Q: What does LDA give for intermetallic RuCuAl4 (R-3m)?
A: The lattice constant a is 4.047 Å and the lattice constant c is 20.12 Å.

Q: What does SCAN give for Ba2SnPbZr4O12 (Amm2) (remark: doubtful)?
A: The electron effective mass m* is 1.16 m₀.

Task: estimate the PBE result for intermetallic CuAl7(010) (Cmmm) (11.5 Å film).
Answer: vacuum work function 4.1 eV

Q: What does PBEsol give for iridium tungsten oxide (IrWO5) (Amm2)?
A: The average DOS within approximately ±0.4 eV of the Fermi level is 0.269 states/eV per atom.

Q: What does optB88-vdW give for a sheet of ordered WS0.5Se1.5 (Pmc21) (2 layers)?
A: The calculated E_g is 1.2 eV.

Q: What does revPBE give for titanium molybdenum cobalt silicide (TiMoCo2Si2) (Pmn21)?
A: The average DOS within approximately ±0.4 eV of the Fermi level is 0.665 states/eV per atom.

Task: estimate the PET-MAD-S 1.6 (machine-learned potential) result for CsReN2F2 (C2/c).
Answer: mean atomic volume 19 A^3/atom

Task: estimate the PBE result for the (010) surface of WIrO4 (Cmmm) (6.8 Å film).
Answer: vacuum work function 5.6 eV

Task: estimate the PBEsol result for silver copper bromide (AgCuBr2) (R3m) (remark: doubtful: it includes the strain energy of another functional's geometry).
Answer: E_f -0.3 eV atom⁻¹

Q: What does PBEsol give for ordered Be3Zn0.5Cd0.5O4 (Imm2)?
A: The mean atomic volume is 9 A^3/atom.

Q: What does PBE give for a (10-10) slab of zirconium tantalum carbide (ZrTa2C3) (P-3m1) (8.3 Å film)?
A: The average DOS within approximately ±0.2 eV of the Fermi level is 0.338 states/eV per atom.

Task: estimate the HSEsol result for Se substituting for S in LaCuOS (P4/nmm) (1 in 8).
Answer: calculated largest E_g near the Fermi energy 2.778 eV and calculated ε(lowest unoccupied) − ε(highest occupied) 2.778 eV
Experimentally, undoped LaCuOS (P4/nmm) has a band gap of 3.1 eV (298 K).

Task: estimate the PW91 result for a sheet of Pt3Se4S2.
Answer: valence band maximum below the vacuum level 5.9 eV

Q: What does PBE give for a (10-10) film of tantalum carbide (Ta2C) (about 11 Å thick)?
A: The average DOS within approximately ±0.2 eV of the Fermi level is 0.690 states/eV per atom.

Task: estimate the SevenNet-0 (machine-learned potential) result for ordered Hf0.5Zr0.5GeO4 (I-4).
Answer: mean atomic volume 11 A^3/atom

Task: estimate the PBEsol result for ordered LaMg0.75Zn0.25 (Im-3m).
Answer: average DOS within approximately ±0.4 eV of the Fermi level 0.964 states/eV per atom